Simulation summary

Compound; Case; Theory; Remark; Energy gained by moving H from an interstitial site 4.9 Å into GaN to the bound site, E_F at the conduction-band edge of GaN [eV]
gallium dangling bond back-bonded to three N atoms with an H atom added, near the interface of Si3N4 on the polar faces of GaN; d = 0.6 Å into GaN, interface 1: Ga-polar GaN(0001)/Si3N4; DFT (r2SCAN); "one site in one model; the defect moves or rebonds away from this site; a lower structure may be missing; not checked against measurements"; 2.03